Calculated properties

optB86b-vdW predicts that V2MoIr intermetallic (space group No. 225) has a ν (Hill average) of 0.310, a longitudinal acoustic velocity (polycrystalline average) of 5.997 km s⁻¹, a v_t (polycrystal) of 3.145 km s⁻¹ and a Debye temperature derived from elastic moduli of 435.9 K. PBEsol gives Zr6InZn intermetallic (space group No. 200) a ν (Hill average) of 0.264, a longitudinal acoustic velocity (polycrystalline average) of 5.066 km s⁻¹, a v_t (polycrystal) of 2.870 km s⁻¹ and a Debye temperature derived from elastic moduli of 345.7 K. When InN (P63mc) is measured, the Debye temperature is 660 K (calorimetric, fit over narrow temperature range, heat capacity Debye fit). PBEsol gives cubic indium nitride a ν (Hill average) of 0.327, a longitudinal acoustic velocity (polycrystalline average) of 5.458 km s⁻¹, a v_t (polycrystal) of 2.765 km s⁻¹ and a Debye temperature derived from elastic moduli of 370.0 K. SOGGA predicts that Mg7In (space group Fm-3m) has a ν (Hill average) of 0.258, a longitudinal acoustic velocity (polycrystalline average) of 5.199 km s⁻¹, a v_t (polycrystal) of 2.967 km s⁻¹ and a Debye temperature derived from elastic moduli of 348.3 K. HSE06 predicts that magnesium yttrium nitride (MgY3N) (space group No. 221) has a ν (Hill average) of 0.238, a longitudinal acoustic velocity (polycrystalline average) of 5.691 km s⁻¹, a v_t (polycrystal) of 3.337 km s⁻¹ and a Debye temperature derived from elastic moduli of 385.9 K. HSE03 gives Cd4LaY (space group F-43m) a ν (Hill average) of 0.280, a longitudinal acoustic velocity (polycrystalline average) of 3.563 km s⁻¹, a v_t (polycrystal) of 1.969 km s⁻¹ and a Debye temperature derived from elastic moduli of 222.0 K. N12 predicts that elpasolite Cs2NaLuBr6 (space group Fm-3m) has a ν (Hill average) of 0.266, a longitudinal acoustic velocity (polycrystalline average) of 2.483 km s⁻¹, a v_t (polycrystal) of 1.403 km s⁻¹ and a Debye temperature derived from elastic moduli of 140.9 K. PBEsol gives vacancy-ordered double perovskite cesium hexachloroplumbate(IV) (space group No. 225) a ν (Hill average) of 0.273, a longitudinal acoustic velocity (polycrystalline average) of 2.162 km s⁻¹, a v_t (polycrystal) of 1.207 km s⁻¹ and a Debye temperature derived from elastic moduli of 126.8 K. PBEsol predicts that sodium strontium antimonide (NaSrSb) (space group No. 216) has a ν (Hill average) of 0.267, a longitudinal acoustic velocity (polycrystalline average) of 3.562 km s⁻¹, a v_t (polycrystal) of 2.007 km s⁻¹ and a Debye temperature derived from elastic moduli of 201.3 K. MACE-MPA-0 (machine-learned potential) gives magnesium lutetium oxide (MgLu3O) (space group No. 221) a ν (Hill average) of 0.300, a longitudinal acoustic velocity (polycrystalline average) of 3.867 km s⁻¹, a v_t (polycrystal) of 2.068 km s⁻¹ and a Debye temperature derived from elastic moduli of 247.3 K. HSE06 gives copper aluminum oxide (CuAl5O8) (space group No. 216) a ν (Hill average) of 0.301, a longitudinal acoustic velocity (polycrystalline average) of 9.007 km s⁻¹, a v_t (polycrystal) of 4.805 km s⁻¹ and a Debye temperature derived from elastic moduli of 762.6 K. LDA gives magnesium tantalum carbide (MgTa3C) (space group No. 221) a ν (Hill average) of 0.443, a longitudinal acoustic velocity (polycrystalline average) of 4.412 km s⁻¹, a v_t (polycrystal) of 1.409 km s⁻¹ and a Debye temperature derived from elastic moduli of 191.0 K. PBEsol gives NbV4W intermetallic (space group No. 216) a ν (Hill average) of 0.336, a longitudinal acoustic velocity (polycrystalline average) of 6.015 km s⁻¹, a v_t (polycrystal) of 2.992 km s⁻¹ and a Debye temperature derived from elastic moduli of 412.1 K. r2SCAN predicts that W3Ta intermetallic (space group No. 223) has a ν (Hill average) of 0.333, a longitudinal acoustic velocity (polycrystalline average) of 4.815 km s⁻¹, a v_t (polycrystal) of 2.410 km s⁻¹ and a Debye temperature derived from elastic moduli of 314.7 K. PBEsol predicts that NiLi7 intermetallic (space group No. 225) has a ν (Hill average) of 0.323. r2SCAN gives titanium ditelluride (space group No. 227) a ν (Hill average) of 0.276, a longitudinal acoustic velocity (polycrystalline average) of 3.195 km s⁻¹, a v_t (polycrystal) of 1.778 km s⁻¹ and a Debye temperature derived from elastic moduli of 193.0 K.